Simulation summary

According to LAK with a full core hole on r2SCAN geometries, an O atom (of a hydroxyl; neighbours Ga at 2.07 Å (which has 5 O), In at 2.12 Å (4 O); H at 0.979 Å; 0.98 Å from the defect) at interstitial H (charge +1; as a hydroxyl; nearest metals Ga at 2.5 Å, In at 2.6 Å, In at 2.7 Å, Ga at 2.9 Å and Zn at 3.0 Å) in amorphous phase of In-Ga-Zn-O with 1:1:2 cation stoichiometry (1 eV broadening, energy scale calibrated to ZnO's measured peak) (remark: such values missed their lab check; a learned potential made the glass) has an O K-edge XANES onset energy at σ = 0.25 Mb of 532.83 eV, a centre of gravity of the oxygen K-edge X-ray absorption spectrum over 528–548 eV of 539.11 eV, an E_peak (O K-edge XAS, peak 1 of 2) of 536.7 eV and an energy of the 2nd of 2 maxima in the oxygen K-edge X-ray absorption spectrum of 540.7 eV. According to r2SCAN with a full core hole, an O atom (neighbours Ga at 1.91 Å (which has 5 O), Ga at 2.02 Å (4 O), In at 2.32 Å (6 O), In at 2.35 Å (6 O); 1.75 Å from the defect) at an O vacancy (charge +2; the missing O was bonded to 3 Ga; nearest metals Ga at 1.6 Å, Ga at 2.3 Å, Ga at 3.0 Å, Ga at 3.2 Å and Ga at 3.3 Å) in amorphous phase of In-Ga-Zn-O with 1:4:1 cation stoichiometry (1 eV broadening, energy scale calibrated to ZnO's measured peak) (remark: such values missed their lab check; a learned potential made the glass; includes a lasting rearrangement of the glass) has an O K-edge XANES onset energy at σ = 0.25 Mb of 531.81 eV, a centre of gravity of the oxygen K-edge X-ray absorption spectrum over 528–548 eV of 538.57 eV, an E_peak (O K-edge XAS, peak 1 of 5) of 533.1 eV, an energy of the 2nd of 5 maxima in the oxygen K-edge X-ray absorption spectrum of 534.9 eV, a hν at O K-edge XAS peak 3 of 5 of 537.0 eV and an O K-edge XANES peak energy (peak 4 of 5) of 540.0 eV.